Simulation summary

[SevenNet-0 (machine-learned potential)] Te2MoO9 (Cmmm, #65): frequency of the lowest Γ-point optical mode (negative values denote imaginary frequencies) = -284.5 1/cm